r²SCAN gives PdNiAu6 (space group I4/mmm) (-2% biaxial strain in the (001) plane) a V/N of 16 Å^3/atom.